Calculated properties

compound  symmetry  system  theory  remark  result
α-quartz germanium dioxide  P3121  defect pair of a vacant oxygen site and hafnium at the germanium position (VO–HfGe), spin-1/2 center with charge +1 and roughly C1 symmetry  PBEsol on HSE06 geometries  this charge is never the stable one  total net spin on germanium atoms 0.60 electrons; total net spin on hafnium atoms 0.00 electrons; total net spin on oxygen atoms 0.40 electrons
diamond-cubic germanium  -  interstitial vanadium atom, lattice fixed at experiment, charge +2, spin S = 3/2, close to Td symmetry  DD-PBE0 on HSE06 geometries  -  total net spin on germanium atoms 0.55 electrons; total net spin on vanadium atoms 2.45 electrons
alpha-quartz silica  -  defect pair of zirconium at the silicon position and germanium at the silicon position (ZrSi–GeSi), spin-1/2 center with charge -1 and roughly C1 symmetry  HSE06  a lower, rearranged state exists  total net spin on germanium atoms 0.54 electrons; total net spin on oxygen atoms 0.44 electrons; total net spin on silicon atoms 0.02 electrons; total net spin on zirconium atoms 0.00 electrons